Simulation summary

crystal & system & theory & remark & CBM depth below vacuum [eV] \\
\hline
InGaTe2 & sheet & DFT-PBE & doubtful & 4.1 \\
GeSb2Se2Te2 & sheet, +2.25% uniaxial strain along a shortest lattice vector & DFT (LDA) & doubtful: the k-points may have missed a band edge, or a crossing of bands & 5.3 \\
WMoS4 & sheet & MS2 & - & 4.3 \\